Calculated properties

compound; symmetry; method; result
In₈Ag₁₆B₈OS₃₁; P1; HSE; "computed band gap with spin-orbit coupling 2.00 eV; density 4.82 g/cm³; energy above competing phases 61 meV/atom"
Ba24Bi15SbO64; R3m; HSE; computed band gap with spin-orbit coupling 2.99 eV
Sn₂₄ZrGe₇O₄₀; P1; r²SCANh; "computed band gap with spin-orbit coupling 2.33 eV; density 5.66 g/cm³; energy above competing phases 120 meV/atom"
Li24Nb7AsO32; R3m; HSE; "computed band gap with spin-orbit coupling 5.52 eV; density 3.99 g/cm³; energy above competing phases 22 meV/atom"
TiHf₃Sr₄O₁₂; P1̄; HSE; computed band gap with spin-orbit coupling 4.33 eV
Ta₁₂Bi₃LuO₃₆; Cm; r²SCANh; "computed band gap with spin-orbit coupling 4.08 eV; density 8.96 g/cm³; energy above competing phases 16 meV/atom"
Hg₈Mg₈Si₁₆SbAs₃₁; P1; r²SCANh; "computed band gap with spin-orbit coupling 1.49 eV; density 5.14 g/cm³; energy above competing phases 19 meV/atom"
Nb₇TaZn₁₆N₂₄; Pm; r²SCANh; "computed band gap with spin-orbit coupling 3.07 eV; density 6.12 g/cm³; energy above competing phases 0 meV/atom"
Sr₃Ca₄Co₄GeP₈O₃₂; P1; r²SCAN+U; computed band gap with spin-orbit coupling 3.41 eV
Ta₈HgMg₁₅N₂₄; P1; r²SCANh; "computed band gap with spin-orbit coupling 3.69 eV; density 6.12 g/cm³; energy above competing phases 97 meV/atom"
Zn₈Cu₁₅LiGe₈S₃₂; P4̄; r²SCANh; "computed band gap with spin-orbit coupling 1.57 eV; density 4.32 g/cm³; energy above competing phases 5 meV/atom"
Cd₈HgMg₁₅Te₈Se₁₆; P1; HSEsol; "computed band gap with spin-orbit coupling 2.34 eV; density 4.53 g/cm³; energy above competing phases 62 meV/atom"
Zn₇Cu₁₆PbSi₈S₃₂; Cm; r²SCANh; "computed band gap with spin-orbit coupling 2.49 eV; density 4.16 g/cm³; energy above competing phases 14 meV/atom"
Al₄Ga₁₂P₁₅N; R3m; r²SCANh; "computed band gap with spin-orbit coupling 1.97 eV; density 3.78 g/cm³; energy above competing phases 80 meV/atom"
Mg8BeZn7Si16As32; I-4; r²SCANh; "computed band gap with spin-orbit coupling 1.84 eV; density 4.10 g/cm³; energy above competing phases 18 meV/atom"
Zn₁₆SrBa₇O₂₄; Fmmm; r²SCANh; "computed band gap with spin-orbit coupling 2.94 eV; density 6.56 g/cm³; energy above competing phases 27 meV/atom"
Al₂₄In₈SbP₃₁; R3m; r²SCANh; "computed band gap with spin-orbit coupling 2.23 eV; density 3.15 g/cm³; energy above competing phases 28 meV/atom"
In₇La₂₄SbO₄₈; Cm; r²SCANh; "computed band gap with spin-orbit coupling 3.18 eV; density 6.33 g/cm³; energy above competing phases 40 meV/atom"
In₇Sc₂₄SbS₄₈; R3; r²SCANh; "computed band gap with spin-orbit coupling 1.84 eV; density 3.43 g/cm³; energy above competing phases 48 meV/atom"
NaAg₇Hf₄P₈O₃₂; P1; r²SCANh; "computed band gap with spin-orbit coupling 3.67 eV; density 5.07 g/cm³; energy above competing phases 42 meV/atom"
Al₇Ga₂₄LuN₃₂; P1; r²SCANh; "computed band gap with spin-orbit coupling 3.61 eV; density 5.75 g/cm³; energy above competing phases 25 meV/atom"
Ga27As25N2; P1; HSE; computed band gap with spin-orbit coupling 0.78 eV
Al₁₁Sr₈TlO₂₄Se₂; P4̄; HSE; "computed band gap with spin-orbit coupling 3.33 eV; density 3.51 g/cm³; energy above competing phases 47 meV/atom"
GeTe7Se8O32; P1; r²SCANh; "computed band gap with spin-orbit coupling 3.99 eV; density 4.69 g/cm³; energy above competing phases 26 meV/atom"
Ta₇Rh₈Sr₁₆PO₄₈; I4/m; r²SCANh; "computed band gap with spin-orbit coupling 2.03 eV; density 7.28 g/cm³; energy above competing phases 57 meV/atom"
Nb₃₂SnMg₁₅O₉₆; C2; HSE; computed band gap with spin-orbit coupling 2.09 eV
Cu₃₂SrBa₁₅O₃₂; I4̄m2; HSE; "computed band gap with spin-orbit coupling 2.57 eV; density 5.86 g/cm³; energy above competing phases 0 meV/atom"
Ba8Sr8Ca8WMo7O48; F-43m; HSE; computed band gap with spin-orbit coupling 3.48 eV
Cd₄Mg₁₂Te₁₅S; R3m; HSEsol; "computed band gap with spin-orbit coupling 2.34 eV; density 4.28 g/cm³; energy above competing phases 19 meV/atom"
In8GeSi7O28; Cm; r²SCANh; "computed band gap with spin-orbit coupling 4.47 eV; density 5.14 g/cm³; energy above competing phases 2 meV/atom"
Zn8HfTi7N16; P1; r²SCANh; "computed band gap with spin-orbit coupling 3.45 eV; density 5.41 g/cm³; energy above competing phases 10 meV/atom"
Be₆Cd₂₃CaSe₃₀; P1; HSEsol; "computed band gap with spin-orbit coupling 1.83 eV; density 5.52 g/cm³; energy above competing phases 33 meV/atom"